Simulation summary

| Compound | Symmetry | Case | Functional | Remark | Result |
|---|---|---|---|---|---|
| tetragonal Al1 Re2 | #139 | 0.2 at.% excess Al | RPBE + transition-state theory with r2SCAN vibrations | the same calculation in r2SCAN missed its lab check on diffusion in compounds; a lower path may exist | Ea of Re net-transport diffusivity (not tracer) at 300 °C, ⊥ c 3.28 eV; log10 D of Re (D in cm²/s, net transport, not tracer) at 100 °C, perpendicular to the c axis -47.6; log10 D of Re (D in cm²/s, net transport, not tracer) at 300 °C, perpendicular to the c axis -32.2; log10 D of Re (D in cm²/s, net transport, not tracer) at 400 °C, perpendicular to the c axis -27.9 |
| amorphous InGaZnO4 cooled from the melt at 270 K/ps | - | Zn atom (bonded to 5 O; to 4 O without the defect; 3.81 Å from the defect) at interstitial H (charge -1; as H on metal; nearest metals Ga at 1.6 Å, Ga at 2.2 Å, In at 2.2 Å, Ga at 2.8 Å and Zn at 3.0 Å) | LAK on r2SCAN geometries | such values missed their lab check; a learned potential made the glass; usually not the lowest form at this charge | ⁶⁷Zn quadrupolar coupling constant C_Q 24.8 MHz |
| bare Mo(110) surface | - | reaction [CH3O3S]* + MoCl5 → Cl* + [CH3O3S]MoCl4* at a full inhibitor layer of methanesulfonic acid (bound by MeSO3H → CH3SO3* + ½ H2; 5.9 per nm²), less one molecule per cell,, 1.54 nm² cell | optB88-vdW//r2SCAN+rVV10 | not checked against measurements; the reference layer relaxed to a lower form; the top may be a constrained point on the way into the layer | ΔETS (vs. separated reactants) -0.83 eV |
| InP (F-43m) with Se on 6.25% of the P sites (1.2×10²¹ cm⁻³) | - | periodic array of neutral dopants, at the undoped r2SCAN+rVV10 lattice, no spin-orbit coupling | r²SCAN | not checked against measurements; the sampled k-points may miss some valleys | height of the Fermi level above the conduction band bottom in the undoped crystal with the same free-electron density and a uniform neutralising background 1.031 eV |
| Hf substituting for one Si atom at a depth of 1.4 Å in Si-terminated RhSi(011) (MnP structure) | - | axes b < a < c | RPBE on rescaled rev-vdW-DF2 geometries | the same calculation in rev-vdW-DF2 missed its lab check on pure metals; a whole plane shifted sideways, so it may depend on the slab's size; reference state: a whole plane shifted sideways, so it may depend on the slab's size | E_segr from a like site at 4.2 Å depth to this site (negative if exothermic) -0.09 eV |
| rearranged surface-fluorinated wz-ZnO(10-10) slab bearing F, with HF adsorbed at an areal density of 3.0 nm⁻² | - | removal of one surface atom as ZnF2(g), 1.34 nm² cell | rev-vdW-DF2//r2SCAN+rVV10 | not checked against measurements; a rebuilt layer, which a real surface needn't reach; an upper bound | minimum removal energy over the sites sampled, any ligands coming from the surface 2.87 eV |
| gaseous RhH2F | - | name: fluorodihydridorhodium | r2SCAN-D4//ωB97X-D3(BJ) | not checked against measurements | vertical electron detachment energy of the anion 2.68 eV |
| Cl_Ni substitutional defect 3.8 Å beneath the Ni-terminated (100) surface of δ-Ni2Si | - | axes b < a < c, Cl relaxes off the site | rev-vdW-DF2 | this method missed its lab check on pure metals; the clean slab may be magnetic | substitutional defect formation energy E_f (Cl source: gaseous HCl − ½ H2, Ni sink: ferromagnetic solid Ni) 4.08 eV |